Calculations on monoclinic In2Ga2Se2STe (space group Cm) with SevenNet-0+D3(BJ) (machine-learned potential) yield a bulk modulus of 28 GPa.